DFT results

According to LDA, Zn2Ga2Te5 (P-3m1, no. 164) has a theoretical energy band gap of 0.00 eV.